[r2SCAN+rVV10] initially bare W(110), after adsorbing 10.6 N per nm², 0.85 nm² cell (remark: a rebuilt layer, which a real surface needn't reach): q_N from Bader charge analysis, averaged over added N with 4 W in the first coordination shell = -1.46 e, average N–W bond length of added N bonded to 4 W = 2.084 Å
[r2SCAN+rVV10] clean Ru(10-10) surface after uptake of 6.5 Br atoms/nm², 0.92 nm² cell (remark: r2SCAN+rVV10's magnetism here may be an artefact): q_Br from Bader charge analysis, averaged over added Br with 3 Ru in the first coordination shell = -0.36 e, average Br–Ru bond length of added Br bonded to 3 Ru = 2.644 Å
[r2SCAN+rVV10] initially bare rutile GeO2(110), after replacing 2.8 O per nm² by S, 1.07 nm² cell (remark: sensitive to the slab's thickness): q_S from Bader charge analysis, averaged over added S with 2 Ge in the first coordination shell = -0.79 e, average S–Ge bond length of added S bonded to 2 Ge = 2.202 Å
[r2SCAN+rVV10] 4H-SiC(000-1) with each top C singly capped by H, 9.2 H per nm² of which are replaced by F, 0.98 nm² cell (remark: a rebuilt layer, which a real surface needn't reach; on the hexagonally stacked one of this polytype's two terraces; this coverage is unstable against its neighbours, or a lower structure was missed): q_F from Bader charge analysis, averaged over added F with 1 Si in the first coordination shell = -0.86 e, average F–Si bond length of added F bonded to 1 Si = 1.588 Å
[r2SCAN+rVV10] clean Mo(100) surface after uptake of 5.1 Br atoms/nm², 0.79 nm² cell (remark: r2SCAN+rVV10's magnetism here may be an artefact): q_Br from Bader charge analysis, averaged over added Br with 4 Mo in the first coordination shell = -0.60 e, average Br–Mo bond length of added Br bonded to 4 Mo = 2.881 Å
[r2SCAN+rVV10] clean Ag(111) surface after uptake of 10.4 N atoms/nm², 0.86 nm² cell (remark: a rebuilt layer, which a real surface needn't reach): mean q_Bader of added N (bound to 6 Ag, at least one of them > 0.6 Å above the N) = -1.08 e, mean bond length d_N–Ag of an added N atom bound to 6 Ag with at least one of them over 0.6 Å higher than itself = 2.146 Å
[r2SCAN+rVV10] I-adsorbed ZrN(100) (θ = 4.8 I/nm², initially adsorbate-free surface), 0.84 nm² cell: q_I from Bader charge analysis, averaged over added I with 1 Zr in the first coordination shell = -0.57 e, average I–Zr bond length of added I bonded to 1 Zr = 2.786 Å
[r2SCAN+rVV10] reconstructed NH2-bearing α-cristobalite SiO2(101) carrying 2.5 adsorbed HCl per nm², 1.63 nm² cell (remark: the surface is metastable, as it has a lower form): mean Bader charge (added Cl held by hydrogen bonds alone) = -0.77 e
[r2SCAN+rVV10] a rearranged form of fluorinated α-Al2O3(1-102), with terminal F and bridging F, after replacing 1.6 O per nm² by 2 F each, 1.22 nm² cell (remark: a rebuilt layer, which a real surface needn't reach): q_F from Bader charge analysis, averaged over added F with 1 Al in the first coordination shell = -0.86 e, average F–Al bond length of added F bonded to 1 Al = 1.631 Å
[r2SCAN+rVV10] clean Nb(110) surface after uptake of 13.0 S atoms/nm², 0.92 nm² cell (remark: a rebuilt layer, which a real surface needn't reach): q_S from Bader charge analysis, averaged over added S with 5 Nb in the first coordination shell = -1.16 e, average S–Nb bond length of added S bonded to 5 Nb = 2.597 Å